Calculations on Hf-doped 2H-MoSe₂ (P63/mmc) with 4.17% of Mo sites substituted (6.7×10²⁰ cm⁻³) (bulk layered crystal, periodic array of neutral dopants, at the undoped r2SCAN+rVV10 lattice, no spin-orbit coupling) with HSE06 on r2SCAN+rVV10 geometries (remark: not checked against measurements; its carriers are neither clearly free nor bound) yield a ΔE_CBM (doped minus undoped, host cores aligned) of 0.047 eV, a Bloch spectral weight of the CB edge of 96 % and a Hf character at the bottom of the conduction band of 0.3 %.
With LAK on r2SCAN geometries, we obtain for InGaZnO₄ in the R3m structure with 25% Sb occupancy of the Zn positions (dopant density 3.1×10²¹ cm⁻³) (crystal with Ga and Zn in separate layers, periodic array of neutral dopants, at the undoped r2SCAN lattice, site symmetry 1, no spin-orbit coupling) (remark: not checked against measurements; the host is distorted throughout the cell; another form is close in energy, and other methods may prefer it) a ΔE_CBM (doped minus undoped, host cores aligned) of 0.755 eV, a Bloch spectral weight of the CB edge of 59 % and a Sb character at the bottom of the conduction band of 14 %.
Calculations on heavily doped Si (Fd-3m) with V substituting for 1.56% of the host atoms (7.7×10²⁰ cm⁻³) (periodic array of neutral dopants, at the undoped r2SCAN lattice, no spin-orbit coupling) with r2SCAN (remark: not checked against measurements; its carriers are neither clearly free nor bound) yield a ΔE_CBM (doped minus undoped, host cores aligned) of 0.069 eV, a Bloch spectral weight of the CB edge of 82 %, a V character at the bottom of the conduction band of 9.6 % and a conduction band edge spin splitting (minority minus majority) of -0.032 eV.
Calculations on Ti-doped 2H-MoSe₂ (P63/mmc) with 4.17% of Mo sites substituted (6.7×10²⁰ cm⁻³) (bulk layered crystal, periodic array of neutral dopants, at the undoped r2SCAN+rVV10 lattice, no spin-orbit coupling) with TASK on r2SCAN+rVV10 geometries (remark: not checked against measurements; its carriers are neither clearly free nor bound) yield a ΔE_CBM (doped minus undoped, host cores aligned) of 0.048 eV, a Bloch spectral weight of the CB edge of 96 % and a Ti character at the bottom of the conduction band of 0.4 %.
Calculations on Ti-doped 2H-WS₂ (P63/mmc) with 4.17% of W sites substituted (7.7×10²⁰ cm⁻³) (bulk layered crystal, periodic array of neutral dopants, at the undoped r2SCAN+rVV10 lattice, no spin-orbit coupling) with HSE06 on r2SCAN+rVV10 geometries (remark: not checked against measurements) yield a ΔE_CBM (doped minus undoped, host cores aligned) of 0.064 eV, a Bloch spectral weight of the CB edge of 97 % and a Ti character at the bottom of the conduction band of 0.8 %.
With r2SCAN, we obtain for F-43m ZnSe with [Sb_Se] = 1.4×10²¹ cm⁻³ (6.25% of Se sites) (periodic array of neutral dopants, at the undoped r2SCAN lattice, no spin-orbit coupling) (remark: not checked against measurements; its carriers are neither clearly free nor bound) a ΔE_CBM (doped minus undoped, host cores aligned) of 0.203 eV, a Bloch spectral weight of the CB edge of 95 % and a Sb character at the bottom of the conduction band of 2.9 %.
With HSE06 on r2SCAN+rVV10 geometries, we obtain for 2H-WSe₂ (P63/mmc) with 12.5% of the W atoms replaced by V (2.0×10²¹ cm⁻³) (bulk layered crystal, periodic array of neutral dopants, at the undoped r2SCAN+rVV10 lattice, no spin-orbit coupling) (remark: not checked against measurements) a ΔE_CBM (doped minus undoped, host cores aligned) of 0.083 eV, a Bloch spectral weight of the CB edge of 94 %, a V character at the bottom of the conduction band of 14 % and a conduction band edge spin splitting (minority minus majority) of 0.164 eV.
With LAK on r2SCAN geometries, we obtain for Zn-doped 3C-SiC (F-43m, 7.6×10²⁰ cm⁻³, 1.56% of Si sites substituted) (periodic array of neutral dopants, at the undoped r2SCAN lattice, no spin-orbit coupling) (remark: not checked against measurements) a ΔE_CBM (doped minus undoped, host cores aligned) of 0.070 eV, a Bloch spectral weight of the CB edge of 98 %, a Zn character at the bottom of the conduction band of 1.1 % and a conduction band edge spin splitting (minority minus majority) of 0.001 eV.